Within r²SCAN+rVV10, the reaction Hf(NMe2)4 → C8H23HfN4* + H* (by C-H scission; Hf(NMe2)4 = tetrakis(dimethylamido)hafnium) at a full inhibitor layer of trimethoxy(propyl)silane (bound by Si(nPr)(OMe)3 → SiC6H15O3* + ½ H2; 1.9 per nm²) on bare Ru(0001) (1.57 nm² cell) is found to have a reacting C···H separation at the transition state of 1.68 Å, a reacting H···Ru separation at the transition state of 1.70 Å and a reacting C···Ru separation at the transition state of 2.45 Å.